Sb3 Se6 Y1 (space group Pmn2_1) | r²SCAN | ρ: 5.52 g/cm^3 | E_hull (compound itself excluded from the hull): 28 meV/atom | cohesive energy: 3.43 eV per atom
Nb2Mo2C3 (space group I4/mmm) | r²SCAN | ρ: 8.24 g/cm^3 | cohesive energy: 7.09 eV per atom | total DOS at the Fermi energy: 0.371 per eV per atom
Fe1 Ru1 Se2 Te2 (space group Pm) | r²SCAN+rVV10 | ρ: 8.05 g/cm^3 | E_hull (compound itself excluded from the hull): 66 meV/atom | cohesive energy: 3.99 eV per atom
Ag1 As1 P4 Si3 Zn1 (space group P1) | r²SCAN | ρ: 3.85 g/cm^3 | E_hull (compound itself excluded from the hull): 17 meV/atom | cohesive energy: 3.70 eV per atom